Simulation summary

r2SCAN-D4//ωB97X-D3(BJ) gives the gas-phase dissociative ionization e⁻ + CoMe(CO)2 → CoMe(CO)⁺ + CO + 2 e⁻ (remark: not checked against measurements) a 0 K thermochemical limit for the reaction of 9.33 eV.
B2GP-PLYP-D3(BJ)//ωB97X-D3(BJ) predicts that the gas-phase dissociative ionization e⁻ + ScH(OMe)2 → ScH(OMe)⁺ + OCH3 + 2 e⁻ (remark: not checked against measurements) has a 0 K thermochemical limit for the reaction of 11.23 eV.
PBE0-D3(BJ)//ωB97X-D3(BJ) predicts that the gas-phase dissociative ionization e⁻ + Au(OH) → Au + OH⁺ + 2 e⁻ (remark: not checked against measurements) has a 0 K thermochemical limit for the reaction of 15.20 eV.
PBE0-D3(BJ)//ωB97X-D3(BJ) predicts that the gas-phase dissociative electron attachment e⁻ + SnHMe2 → SnMe2⁻ + H (remark: not checked against measurements) has a 0 K thermochemical limit for the reaction of 1.16 eV.
ωB97M-V//ωB97X-D3(BJ) gives the gas-phase ion-pair formation e⁻ + Se(SiH3)Cl → Se(SiH3)⁺ + Cl⁻ + e⁻ (remark: not checked against measurements) a 0 K thermochemical limit for the reaction of 8.03 eV.
r2SCAN-D4//ωB97X-D3(BJ) predicts that the SFBr + F⁻ channel of DEA to gaseous SF$_2$Br (remark: not checked against measurements) has a 0 K thermochemical limit for the reaction of -0.80 eV.
CCSD(T)//ωB97X-D3(BJ) predicts that the reaction AuF$_3$(g) + e⁻ → AuF$_2$⁺(g) + F⁻(g) + e⁻ (remark: not checked against measurements) has a 0 K thermochemical limit for the reaction of 10.63 eV.
ωB97M-V//ωB97X-D3(BJ) predicts that the reaction AsH$_2$(NH$_2$)(g) + e⁻ → AsH(NH$_2$)⁺(g) + H⁻(g) + e⁻ (remark: not checked against measurements) has a 0 K thermochemical limit for the reaction of 9.46 eV.
CCSD(T)//ωB97X-D3(BJ) predicts that H⁻ formation from gas-phase PdH by electron attachment with loss of atomic Pd (remark: not checked against measurements) has a 0 K thermochemical limit for the reaction of 1.62 eV.
B2GP-PLYP-D3(BJ)//ωB97X-D3(BJ) gives the gas-phase dissociative electron attachment e⁻ + Ir(hfac)(C2H4) → Ir(hfac)⁻ + C2H4 (hfac: hexafluoroacetylacetonato) (remark: not checked against measurements) a 0 K thermochemical limit for the reaction of 1.08 eV.
r2SCAN-D4//ωB97X-D3(BJ) predicts that the gas-phase DEA channel Sb(OH)$_3$ + e⁻ → Sb(OH)$_2$⁻ + OH (remark: not checked against measurements) has a 0 K thermochemical limit for the reaction of 2.79 eV.
B2GP-PLYP-D3(BJ)//ωB97X-D3(BJ) gives the gas-phase DEA reaction HfO(OH) + e⁻ → Hf(OH)⁻ + O (remark: not checked against measurements) a 0 K thermochemical limit for the reaction of 7.61 eV.
PBE0-D3(BJ)//ωB97X-D3(BJ) gives the gas-phase dissociative ionization e⁻ + PtOCl2 → PtCl2⁺ + O + 2 e⁻ (remark: not checked against measurements; a ground state's spin is unsure) a 0 K thermochemical limit for the reaction of 12.92 eV.
ωB97M-V//ωB97X-D3(BJ) gives dissociative ionization of gaseous Si(O)H(OH) into SiH(OH) + O⁺ + 2 e⁻ by electron impact (remark: not checked against measurements) a 0 K thermochemical limit for the reaction of 20.00 eV.
ωB97M-V//ωB97X-D3(BJ) gives the gas-phase dissociative ionization e⁻ + C2F5CN → CF2CF2CN⁺ + F + 2 e⁻ (parent molecule: pentafluoropropionitrile) a 0 K thermochemical limit for the reaction of 14.66 eV.
r2SCAN-D4//ωB97X-D3(BJ) predicts that the gas-phase DEA reaction RuHF + e⁻ → RuH⁻ + F (remark: not checked against measurements; a ground state's spin is unsure) has a 0 K thermochemical limit for the reaction of 3.83 eV.